First-principles data

We ran GGA-PBEsol on CuAsTe2 in R-3m, #166 and found that its DOS within ~0.2 eV of EF is 0.376 states/eV per atom.
When CrNbS4 in Cmmm (-2% uniaxial strain along [001]) is calculated with GGA-PBEsol, the DOS within ~0.2 eV of EF is 0.536 states/eV per atom, the spin polarization near the Fermi level is 20.42 %, the maximum spin magnetic moment on a single atom is 2.014 Bohr magnetons, the energy difference ΔE with respect to the unstrained lattice is 3.011 meV atom⁻¹ and the applied uniaxial stress (σ > 0 for tension) is -2.417 GPa.
When WNbS4 in P-6m2 (on the lattice of WVS4) is calculated with GGA-PBE, the DOS within ~0.2 eV of EF is 0.404 states/eV per atom.
We ran r²SCAN on TiNb in R-3m, #166 and found that its DOS within ~0.2 eV of EF is 1.476 states/eV per atom and its avg. Fermi velocity vF is 4.158 10⁵ m/s.
We ran r²SCAN on CuIn2SnO6 in P-6m2 and found that its DOS within ~0.2 eV of EF is 0.113 states/eV per atom and its maximum spin magnetic moment on a single atom is 0.752 Bohr magnetons.
We ran GGA-PBEsol on HfTiAg in I4mm, #107 (+1% isotropic strain within the (100) plane) and found that its DOS within ~0.2 eV of EF is 0.524 states/eV per atom, its avg. Fermi velocity vF is 3.940 10⁵ m/s, its energy difference ΔE with respect to the unstrained lattice is 2.051 meV atom⁻¹ and its average in-plane stress (tensile positive) is 2.001 GPa.
When FeCoNi in I4mm, #107 is calculated with GGA-PBE, the DOS within ~0.2 eV of EF is 1.223 states/eV per atom, the avg. Fermi velocity vF is 1.873 10⁵ m/s, the spin polarization near the Fermi level is -76.48 % and the maximum spin magnetic moment on a single atom is 2.734 Bohr magnetons.
When hexagonal MoP (under uniaxial strain of -0.8% in the [0001] direction) is calculated with optB88-vdW, the DOS within ~0.2 eV of EF is 0.422 states/eV per atom, the avg. Fermi velocity vF is 5.803 10⁵ m/s, the energy difference ΔE with respect to the unstrained lattice is 1.150 meV atom⁻¹ and the applied uniaxial stress (σ > 0 for tension) is -3.069 GPa.
When TiWCoAl3 in Amm2 is calculated with GGA-PBE, the DOS within ~0.2 eV of EF is 0.641 states/eV per atom, the spin polarization near the Fermi level is -24.11 % and the maximum spin magnetic moment on a single atom is 0.453 Bohr magnetons.
We ran PW91 on Li2Au in R3m, #160 and found that its DOS within ~0.2 eV of EF is 0.351 states/eV per atom and its avg. Fermi velocity vF is 8.222 10⁵ m/s.
We ran revTPSS on CrSi2-type WAl2 in P6_222, #180 and found that its DOS within ~0.2 eV of EF is 0.730 states/eV per atom.
When NbMoS2Se2 in P-6m2, #187 (-3% isotropic strain within the (0001) plane) is calculated with DFT-LDA, the DOS within ~0.2 eV of EF is 0.500 states/eV per atom.
We ran GGA-PBEsol on rock salt LaS and found that its DOS within ~0.2 eV of EF is 0.541 states/eV per atom, its avg. Fermi velocity vF is 7.307 10⁵ m/s, its polarization-averaged intraband plasma energy is 5.688 eV and its bulk resistivity × MFP, directional mean is 11.25 10⁻¹⁶ Ω m².
When ordered Sn0.5Ge0.25Si0.25 in Pmm2, #25 (+1.5% isotropic strain within the (001) plane) is calculated with DFT-LDA (remark: doubtful), the DOS within ~0.2 eV of EF is 0.076 states/eV per atom.
When ThRu2Ge2 in I4/mmm, #139 (under uniaxial strain of -0.8% in the [110] direction) is calculated with rev-vdW-DF2, the DOS within ~0.2 eV of EF is 0.486 states/eV per atom.
We ran GGA-PBEsol on CaCu5 in P6/mmm, #191 and found that its DOS within ~0.2 eV of EF is 0.433 states/eV per atom.
When FeMn2 in P-3m1 is calculated with PW91 (remark: doubtful), the DOS within ~0.2 eV of EF is 1.792 states/eV per atom and the avg. Fermi velocity vF is 2.816 10⁵ m/s.
When BaRu2As2 in I4/mmm, #139 (P = 20 GPa) is calculated with GGA-PBE, the DOS within ~0.2 eV of EF is 0.369 states/eV per atom.
When 4H-Ag in P63/mmc (+4.5% shear strain between [1-100] and [0001]) is calculated with SCC-DFTB (tight binding), the DOS within ~0.2 eV of EF is 0.336 states/eV per atom, the avg. Fermi velocity vF is 11.07 10⁵ m/s, the energy difference ΔE with respect to the unstrained lattice is 1.243 meV atom⁻¹ and the shearing stress is 0.594 GPa.
When arsenolamprite (As) (uniaxial [001] strain of +3%, laterally clamped) is calculated with r²SCAN, the DOS within ~0.2 eV of EF is 0.026 states/eV per atom.
When LiLaSnP2 in Pmmm, #47 is calculated with GGA-PBEsol, the DOS within ~0.2 eV of EF is 0.291 states/eV per atom.
We ran GGA-PBE on Sr2CuO3 in Immm, #71 (in the unit cell of Ca2CuO3) and found that its DOS within ~0.2 eV of EF is 0.110 states/eV per atom.
We ran GGA-PBEsol on Fe3Pt2Co3 in P-4m2, #115 and found that its DOS within ~0.2 eV of EF is 0.996 states/eV per atom, its spin polarization near the Fermi level is -57.64 % and its maximum spin magnetic moment on a single atom is 2.710 Bohr magnetons.
We ran DFT-LDA on MnFeCo2 in Cmm2, #35 and found that its DOS within ~0.2 eV of EF is 1.610 states/eV per atom, its spin polarization near the Fermi level is -19.71 % and its maximum spin magnetic moment on a single atom is 2.494 Bohr magnetons.
When Cu3Au-type Pt3Zn (under uniaxial strain of +2% in the [001] direction) is calculated with AM05, the DOS within ~0.2 eV of EF is 0.903 states/eV per atom.
When rutile RuO2 (-1.2% isotropic strain within the (001) plane) is calculated with GGA-PBE, the DOS within ~0.2 eV of EF is 0.543 states/eV per atom.
We ran LDA (VWN) on CuS2 in Cmcm, #63 (P = 20 GPa) and found that its DOS within ~0.2 eV of EF is 0.401 states/eV per atom.
We ran r²SCAN on GeSn4 in R-3m (+2.4% uniaxial strain along [010]) and found that its DOS within ~0.2 eV of EF is 0.051 states/eV per atom.
We ran revPBE on Fe2Ni in Fm-3m, #225 and found that its DOS within ~0.2 eV of EF is 1.157 states/eV per atom, its avg. Fermi velocity vF is 2.511 10⁵ m/s, its spin polarization near the Fermi level is -78.07 % and its maximum spin magnetic moment on a single atom is 2.892 Bohr magnetons.
We ran PW91 on TaSiC2 in R3m, #160 and found that its DOS within ~0.2 eV of EF is 0.389 states/eV per atom and its avg. Fermi velocity vF is 3.670 10⁵ m/s.
We ran GGA-PBE on Nb3NiZn in I4mm, #107 and found that its DOS within ~0.2 eV of EF is 0.699 states/eV per atom.
When KLaFeTaO6 in F-43m, #216 is calculated with vdW-DF-C09, the DOS within ~0.2 eV of EF is 0.243 states/eV per atom, the spin polarization near the Fermi level is 7.50 % and the maximum spin magnetic moment on a single atom is 3.852 Bohr magnetons.